DFT results

Compound; Case; Method; Minimum O-Cu distance between adsorbate O and surface Cu [angstrom]
EtOH adsorbed on bare Cu(100); coverage 0.99 per nm², intact; vdW-DF2; 2.33